PBEsol run on Mn2FePtPd2 [P4mm], +1.5% uniaxial strain along [110] (remark: not the ground state) finished: volume per atom = 14 Å³/atom
PBEsol run on monoclinic Al4YLaCa2Si4 [No. 12] finished: volume per atom = 21 Å³/atom
PBEsol run on orthorhombic intermetallic CrAg5 [No. 65], spins parallel finished: volume per atom = 16 Å³/atom
PBEsol+D3(BJ) run on 3R-Lu2CCl2, at 3 GPa finished: calculated smallest valence-to-conduction band gap at the same k-point = 0.886 eV